Simulation summary

Bi2Ta3S6 [P63/mcm] | r²SCAN | number of electrons in occupied 6s states per Bi atom 1.9 | Bi 6s-band center vs. E_F (occupied states) -10.91 eV | number of electrons in occupied 6p states per Bi atom 2.8 | Bi 6p-band center vs. E_F (occupied states) -2.79 eV | number of electrons in occupied 5d states per Ta atom 4.0 | number of electrons in occupied 3p states per S atom 4.5
Sn₄Cu₄Ti₃ [Immm, #71] | r²SCAN | average Bader volume of Ti 13.0 Å^3 | average Bader volume of Cu 14.7 Å^3 | average Bader volume of Sn 23.9 Å^3
Ca3LaMn2Ir2O12 [P1] | r2SCAN+U | magnitude of the Mn spin magnetic moment with spin-orbit coupling 3.38 μB | magnitude of the Ir spin magnetic moment with spin-orbit coupling 0.52 μB | net spin moment with SOC 5.36 μB per formula unit
Mg₃Ag₂Br₈ [C2/m, #12] | r2SCAN+rVV10 | CBM effective mass 0.34 m_e